Formula & Space group & System & Functional & Remark & Result & lab value \\
\hline
InHf$_4$N$_3$ & #194 & - & r2SCAN & - & R at λ = 450 nm 61 %; R at λ = 550 nm 63 %; R at λ = 633 nm 62 %; R at λ = 650 nm 62 % & - \\
Pd5Pt2Zn & Pbam & - & r2SCAN & - & Pd–Zn nearest-neighbor distance 2.69 Å; Pd–Pt nearest-neighbor distance 2.71 Å & - \\
Sc$_4$Ni$_2$GaGe$_4$ & #12 & - & r2SCAN & - & real dielectric function ε$_1$(633 nm) 4.2; imaginary dielectric function ε$_2$(633 nm) 22 & - \\
Li3UO4 & I4/mmm & - & HSE06 & - & calculated direct band gap 3.66 eV & - \\
langasite-type Ba$_3$Co$_3$(TeO$_6$)(PO$_4$)$_2$ & - & - & r²SCAN+U & - & occupation n_5p per Ba atom 5.9; occupied Ba 5p band center relative to the valence band maximum -11.28 eV; occupation n_3d per Co atom 7.2; occupied Co 3d band center relative to the valence band maximum -2.50 eV; occupation n_3p per P atom 1.1; occupied P 3p band center relative to the valence band maximum -6.14 eV & - \\
Ba$_5$Sr$_7$Ca & #12 & - & r2SCAN & - & mean Bader atomic volume of barium 56.2 Å³; mean Bader atomic volume of strontium 60.8 Å³; mean Bader atomic volume of calcium 68.2 Å³ & - \\
FeNi$_4$Ir & #65 & - & r2SCAN & - & Ni–Ni nearest-neighbor distance 2.47 Å; Fe–Ir nearest-neighbor distance 2.54 Å & - \\
EuBiO2F & P21/m & - & r2SCAN & - & Eu 5d partial density of states at the Fermi level per eV per Eu atom 0.043; Eu 4f partial density of states at the Fermi level per eV per Eu atom 3.90; Bi 6s partial density of states at the Fermi level per eV per Bi atom 0.036; Bi 6p partial density of states at the Fermi level per eV per Bi atom 0.27; O 2p partial density of states at the Fermi level per eV per O atom 0.080; F 2p partial density of states at the Fermi level per eV per F atom 0.030 & - \\
PaPdSi & #156 & - & r2SCAN & - & worst-axis resistivity scaling figure of merit ρ$_0$ × λ 29.5 ×10⁻¹⁶ Ω m² & - \\
LiEu$_3$O$_4$ & #62 & - & r2SCAN & - & interband contribution to ε$_2$ at 3 eV 1.3; interband contribution to ε$_2$ at 5 eV 1.9 & - \\
Sn$_3$As$_2$Te$_6$ & #166 & - & r²SCAN+rVV10 & - & incompressibility 41 GPa & - \\
Pd$_2$Pt$_2$Zn & #71 & - & r2SCAN & - & volume per atom 14.8 Å³/atom & - \\
Y$_4$NiRh & #15 & - & r2SCAN & elastically unstable & elastic tensor component C$_{11}$ 89.5 GPa; elastic tensor component C$_{12}$ 43.3 GPa; elastic tensor component C$_{13}$ 41.8 GPa; elastic tensor component C$_{22}$ 82.1 GPa; elastic tensor component C$_{23}$ 42.8 GPa; elastic tensor component C$_{33}$ 109 GPa & - \\
La$_2$RhIr$_3$Ga$_4$ & #115 & - & r2SCAN & - & formation energy from the elements -0.85 eV per atom & - \\
MnSeO3 & P21/c & - & r²SCAN+U & - & occupation n_3d per Mn atom 5.1; occupied Mn 3d band center relative to the valence band maximum -2.48 eV; occupation n_4p per Se atom 2.1; occupied Se 4p band center relative to the valence band maximum -5.89 eV; occupation n_2p per O atom 4.9; occupied O 2p band center relative to the valence band maximum -3.90 eV & - \\
Sc$_3$MnAl$_3$Sn$_2$ & #189 & 119Sn Mössbauer spectrum & r2SCAN & - & chemical isomer shift of tin relative to SnO$_2$ or CaSnO$_3$ 1.74 mm/s; quadrupolar splitting for Sn 0.77 mm/s; Sn-site V$_{zz}$ -9.25 ×10²¹ V/m²; Sn quadrupolar asymmetry parameter η$_Q$ 0.00 & - \\
Cr$_2$SnV$_3$(PO$_4$)$_6$ & #1 & - & r²SCAN+U & - & volume scaling exponent of the magnetic moment 0.22; bulk modulus (K) 140 GPa & - \\
CaIr2Al2 & P4/nmm & - & r2SCAN & metallic, and in good metals electrons carry most of the heat & bulk/shear modulus ratio 3.06; speed of longitudinal sound waves 4.58 km/s; shear wave velocity 2.19 km/s; average sound velocity 2.46 km/s; θ$_{Debye}$ 279 K; minimum lattice thermal conductivity κ$_{min}$ 0.72 W/(m·K) & - \\
NaAg4F5 & I4/m & - & r²SCAN shifted to the HSE06 gap & - & calculated optical absorption onset relative to E$_g$ 0.16 eV; photon energy hν at the 10 per micron onset of direct absorption 3.15 eV; absorption coefficient at 589 nm from direct transitions 2.2 per μm; photovoltaic efficiency limit of a 0.5 μm film from direct optical transitions 20.5 % & - \\
orthorhombic HoK3Si3O9 & Pmn21 & - & r2SCAN & - & hole mass along the b-axis 4.4 m_e; a-axis hole effective mass 9.5 m_e & - \\
ZrAsP & #129 & - & r2SCAN & - & interband contribution to ε$_2$ at 0.5 eV 23; interband contribution to ε$_2$ at 0.75 eV 18; interband contribution to ε$_2$ at 1 eV 12; interband contribution to ε$_2$ at 1.25 eV 14; interband contribution to ε$_2$ at 1.5 eV 18; interband contribution to ε$_2$ at 2 eV 27 & - \\
filled skutterudite NdOs$_4$Sb$_{12}$ & - & - & r2SCAN & - & volume per atom 24.1 Å³/atom & - \\
Zr & #166 & - & r2SCAN & - & shear modulus 35.2 GPa; Young modulus 93.7 GPa; Poisson's ratio 0.33; density 6.43 g/cm3; bulk modulus (K) 92.6 GPa; universal elastic anisotropy (A$_U$) 0.24 & Zr (P63/mmc): shear modulus 34.54 GPa (298 K, average of experimental values), Young's modulus 96.5 GPa (298 K), Poisson's ratio 0.33 (298 K, crystal bar), bulk modulus 94.7 GPa (300 K, isothermal); Zr (hcp, P63/mmc): density 6.57 g/cm³ (293 K) \\
ordered In$_{0.5}$GaAl$_{0.5}$O$_3$ & #15 & - & r2SCAN & - & linear pressure coefficient of E$_g$ 32.8 meV/GPa; calculated band-gap deformation potential dE_g/d ln V -5.87 eV; calculated hydrostatic deformation potential of the lowest direct gap (dE/d ln V) -5.97 eV; bulk modulus (K) 179 GPa & - \\
Y8ZnP3Te4 & R-3m & - & r²SCAN+rVV10 & - & interband contribution to ε$_2$ at 3 eV 8.1; interband contribution to ε$_2$ at 5 eV 9.5 & - \\
Ta$_3$Mo$_5$ & #229 & - & r2SCAN & - & volume per atom 16.4 Å³/atom & - \\
SrSc2Se4 & P2/m & - & HSE06 & - & calculated E$_{gap}$ 1.60 eV & - \\
Mn$_6$Ga$_{29}$ & #2 & - & r2SCAN & - & elastic tensor component C$_{24}$ 1.0 GPa; elastic tensor component C$_{25}$ 1.6 GPa; elastic tensor component C$_{26}$ 1.3 GPa; elastic tensor component C$_{34}$ 2.4 GPa; elastic tensor component C$_{35}$ -0.3 GPa; elastic tensor component C$_{36}$ 2.1 GPa & - \\
NiO$_2$F & #2 & - & r²SCAN+U+rVV10 & metallic, and in good metals electrons carry most of the heat & bulk/shear modulus ratio 1.44; speed of longitudinal sound waves 4.59 km/s; shear wave velocity 2.76 km/s; average sound velocity 3.05 km/s; θ$_{Debye}$ 403 K; minimum lattice thermal conductivity κ$_{min}$ 1.1 W/(m·K) & - \\
Na$_3$U$_2$VS$_6$ & #12 & - & HSE06 & - & calculated direct band gap 1.12 eV & - \\
C$_{16}$H$_{14}$MnN$_8$ & #14 & - & HSE06 & - & calculated direct band gap 3.93 eV & - \\
La$_2$CuN$_2$F$_2$ & #139 & - & r2SCAN & - & N(E$_F$) 0.11 per eV per atom & - \\